LiBaBi [P6̄2m, No. 189] was studied in DFT (PBEsol), where its calculated minimum direct band gap equals 0.487 eV.
Within optB88-vdW, CsAlH₄ [I4̄m2, No. 119] (at the lattice parameters of RbAlH₄) is found to have a calculated minimum direct band gap of 4.359 eV.